DFT results

formula  system  functional  remark  thermochemical threshold energy at 0 K [eV]
non-resonant production of the Ca⁺/S⁻ ion pair by electron impact on gaseous CaS  -  B2GP-PLYP-D3(BJ)//ωB97X-D3(BJ)  not checked against measurements  7.21
the gas-phase dissociative ionization e⁻ + ZnEt(OtBu) → Zn(OtBu) + C2H5⁺ + 2 e⁻  -  PBE0-D3(BJ)//ωB97X-D3(BJ)  not checked against measurements  11.00
dipolar dissociation (DD) channel e⁻ + SiF₂(NCO) → [NCO]⁻ + [SiF₂]⁺ + e⁻ (gas phase)  -  B2GP-PLYP-D3(BJ)//ωB97X-D3(BJ)  not checked against measurements  10.17
dissociative electron capture by gaseous Rh(CO)₂(NO) to form the Rh(CO)(NO)⁻ anion and neutral CO  -  B2GP-PLYP-D3(BJ)//ωB97X-D3(BJ)  not checked against measurements  0.61
gas-phase dissociative electron attachment e⁻ + ZnEt(OH) → Zn(OH)⁻ + C2H5  -  B2GP-PLYP-D3(BJ)//ωB97X-D3(BJ)  not checked against measurements  1.41
the gas-phase dissociative ionization e⁻ + SiCl2(NH3) → SiCl(NH3) + Cl⁺ + 2 e⁻  -  r2SCAN-D4//ωB97X-D3(BJ)  not checked against measurements  17.42
gas-phase dissociative electron attachment e⁻ + C5F10O → (CF3)2CFCO⁻ (as loosely held pieces) + CF3  parent molecule: perfluoro(3-methyl-2-butanone)  r2SCAN-D4//ωB97X-D3(BJ)  not checked against measurements  0.90
gas-phase dissociative electron attachment e⁻ + WO2(OEt)2 → WO2(OEt)⁻ + OEt  -  PBE0-D3(BJ)//ωB97X-D3(BJ)  not checked against measurements; a structure keeps a stray imaginary mode  2.57
dissociation of an isolated MoBr(CO)₄ molecule into Mo(CO)₄ and Br⁻ upon capture of a free electron  -  ωB97M-V//ωB97X-D3(BJ)  not checked against measurements  -0.59
gas-phase dissociative electron attachment e⁻ + MgCpH → MgH⁻ + Cp  -  B2GP-PLYP-D3(BJ)//ωB97X-D3(BJ)  not checked against measurements  2.99
the gas-phase dissociative ionization e⁻ + VOF3 → VOF2 + F⁺ + 2 e⁻  -  CCSD(T)//ωB97X-D3(BJ)  not checked against measurements; some of this molecule's thresholds have a large triples correction  22.42
dissociative attachment of a free electron to CoF₂(OH) (gas phase, products CoF(OH)⁻ and F)  -  B2GP-PLYP-D3(BJ)//ωB97X-D3(BJ)  not checked against measurements; spin-contaminated  1.58
the gas-phase dissociative ionization e⁻ + SnOCl → SnO + Cl⁺ + 2 e⁻  -  PBE0-D3(BJ)//ωB97X-D3(BJ)  not checked against measurements  15.07
gas-phase dissociative ionization e⁻ + MnMe(CO)3 → Mn(CO)3⁺ + CH3 + 2 e⁻  -  r2SCAN-D4//ωB97X-D3(BJ)  not checked against measurements; a ground state's spin is unsure  9.44
the gas-phase dissociative ionization e⁻ + OsO2F2 → OsO2F + F⁺ + 2 e⁻  -  CCSD(T)//ωB97X-D3(BJ)  not checked against measurements; some of this molecule's thresholds have a large triples correction  20.68
electron-induced loss of a singly charged chlorine cation from gas-phase YCl₃(NH₃) leaving neutral YCl₂(NH₃) and 2 free electrons  -  r2SCAN-D4//ωB97X-D3(BJ)  not checked against measurements  18.67
electron-induced loss of a singly charged oxygen cation from gas-phase WOBr leaving neutral WBr and 2 free electrons  -  PBE0-D3(BJ)//ωB97X-D3(BJ)  not checked against measurements  21.15
the gas-phase dissociative electron attachment e⁻ + BOCl → BO + Cl⁻  -  PBE0-D3(BJ)//ωB97X-D3(BJ)  not checked against measurements  1.64
electron-induced loss of a singly charged fluorine cation from gas-phase NbF₅(CO) leaving neutral NbF₄(CO) and 2 free electrons  -  B2GP-PLYP-D3(BJ)//ωB97X-D3(BJ)  not checked against measurements  22.65
the gas-phase dissociative ionization e⁻ + ZnMe(OH) → ZnMe + OH⁺ + 2 e⁻  -  ωB97M-V//ωB97X-D3(BJ)  not checked against measurements  17.34
gas-phase dissociative ionization e⁻ + MoCp(OMe)2 → MoCp(OMe)⁺ + OCH3 + 2 e⁻  -  r2SCAN-D4//ωB97X-D3(BJ)  not checked against measurements  9.04
electron-induced loss of a singly charged oxygen cation from gas-phase LuOCl leaving neutral LuCl and 2 free electrons  -  B2GP-PLYP-D3(BJ)//ωB97X-D3(BJ)  not checked against measurements  19.14
the gas-phase dissociative electron attachment e⁻ + n-C3F7OCF=CF2 → CF3CF2CFOCFCF2⁻ + F  parent molecule: perfluoro(propyl vinyl ether)  PBE0-D3(BJ)//ωB97X-D3(BJ)  not checked against measurements  2.81
GeHFCl⁺ formation from gas-phase GeHF₂Cl (e⁻ + GeHF₂Cl → GeHFCl⁺ + F + 2e⁻)  -  r2SCAN-D4//ωB97X-D3(BJ)  not checked against measurements  13.91